Computed values

clean (111) surface of iridium, band of the C-H stretch of CH bonded to two C and Ir (2 modes per cell) at the reacting site after the step Pt(MeCp)Me3 → Pt(MeCp)Me2* + Me*, simulation cell of 1.0 nm²
functional: rev-vdW-DF2
remark: such values missed their lab check in r2SCAN+rVV10; other bonds also changed, which the equation doesn't show; the product may have lower forms
intensity-weighted band center in the harmonic approximation: 2947 cm-1

interstitial H near the interface of amorphous HfO2 on monolayer WS2, 0.4 Å into the monolayer WS2 from interface 2, bonded to 1 O at charge +1, bonded to 1 Hf at charge -1
functional: HSE06+D3(BJ)
remark: one site in one model; a metastable level; this method missed its lab check; includes rebonding
optical (0 → -1) transition level above the monolayer WS2 VBM: 1.78 eV
Franck-Condon shift in the final state of the 0 → -1 charge transition: 0.41 eV
optical (-1 → 0) transition level above the monolayer WS2 VBM: 0.36 eV
Franck-Condon shift in the final state of the -1 → 0 charge transition: 1.01 eV
ΔQ = (Σ mi ΔR_i²)^½ between charge states 0 and -1: 5.1 amu^½ Å